La2GaSi (Pmc21) / MACE-MPA-0 (machine-learned potential) / formation energy -0.7 eV per atom
RuCo₂NiSi₈ (P4/mmm), +2% equibiaxial strain in (001) / GFN1-xTB (tight binding) / E(ε) − E(0) 1.727 meV per atom / average in-plane stress (tensile positive) 0.907 GPa
MgCu₂SnTe₃Se (Cm) / SCAN (remark: doubtful: the gap is so narrow that the bands may be inverted) / hole eff. mass (directional harmonic avg.) 0.296 m0
PtTe5 (P2/m) / HSE06 hybrid DFT / volume per atom 30 Å^3/atom
CdSiBr₆ (R3̄) / evGW@r²SCAN / calculated direct gap Eg,dir 3.334 eV
ordered KI₀.₅Br₁.₅ (C2/m) / DFT (PBEsol) (remark: doubtful) / volume per atom 41 Å^3/atom
MnPtNi4 (Cmmm), -1.5% uniaxial strain along [100] / r2SCAN meta-GGA / cell parameter a 3.585 Å / length of lattice vector b 10.81 Å / lattice constant c 3.672 Å / mass density 11.31 g/cc / avg. NN distance rNN 2.482 Å / d_min(Pt–first shell) 2.566 Å
V₂NiSi₂ (Immm), lattice fixed to that of Nb₂NiSi₂ / DFT (PBEsol) (remark: without LO-TO splitting) / top zone-centre optical mode 473 cm⁻¹
ordered Zr₀.₅Ti₀.₅Ir₃ (P4/mmm) / PET-MAD-S 1.6 (machine-learned potential) / volume per atom 15 Å^3/atom
ordered In₀.₅GaAl₀.₅O₃ (P1) / r²SCAN+D3(BJ) / volume per atom 10 Å^3/atom
CuPt-type In₀.₅Ga₀.₅P, +3% equibiaxial strain in (101̄0) / DFT (PBEsol) / E(ε) − E(0) 17.24 meV per atom / average in-plane stress (tensile positive) 4.077 GPa
RuPSe (P2₁/c) / r2SCAN meta-GGA / d_min(P–first shell) 2.393 Å / distance from phosphorus to the furthest atom in its first coordination sphere 2.403 Å
ordered Cd₀.₅Hg₀.₅Sn₀.₅Ge₀.₅As₂ (I4̄) / HSEsol / volume per atom 26 Å^3/atom
Pt7Ag (Fm-3m), on the lattice of Pt7Ni / AM05 (remark: doubtful) / density of states N(E) averaged over approximately EF ± 0.2 eV 1.229 states/eV per atom
KRbCa2AsSb (P4mm) / r2SCAN meta-GGA (remark: without LO-TO splitting) / top zone-centre optical mode 213 cm⁻¹
Sr₂AgAuO₄ (C2/m) / AM05 / calculated direct gap Eg,dir 1.560 eV
V₂Ir₃Al (P4/mmm) / r2SCAN meta-GGA / formation energy -0.7 eV per atom
LaYAuZn (P4mm) / HSE06 hybrid DFT / formation energy -0.6 eV per atom
HfSi2C3 (P3m1) / MS1 / hole eff. mass (directional harmonic avg.) 2.080 m0
Ga₂AlN₂As (Imm2) / DFT (PBEsol) / transverse sound velocity vt of the polycrystalline aggregate 3.647 km/s / Debye temperature derived from elastic moduli 498.8 K
LaCoAl₅ (P4/mmm) / r2SCAN meta-GGA / electrical resistivity at 300 K 14 uOhm cm
KMgCuS₂ (P2/c), under +4.5% shear between [001] and [010] / DD-RSH-CAM / calculated band gap Eg 4.9 eV
Cd₂AgZn (Pm) / r2SCAN meta-GGA / density of states N(E) averaged over approximately EF ± 0.2 eV 0.238 states/eV per atom / isotropic shear modulus μ (Hill approximation) 13.78 GPa / VRH Young's modulus 38.97 GPa / polarization-averaged intraband plasma energy 7.864 eV / (ρλ)_avg over directions 11.11 10⁻¹⁶ Ω m² / Hill-averaged Poisson ratio 0.414
RbCsAg₃AuAs₂ (Cm) / r2SCAN meta-GGA / minimum optical phonon frequency ω_min at the Γ point (imaginary modes negative) 31.29 cm⁻¹